First-principles data

Task: estimate the rVV10 result for ordered In2S0.5Se0.5 (C2/m).
Answer: mean bond length between the In site and its 3 nearest neighbours 2.957 Å

Q: What does HSE give for ScIn2S4Br (C2/m)?
A: The mean bond length between the In site and its 3 nearest neighbours is 2.579 Å.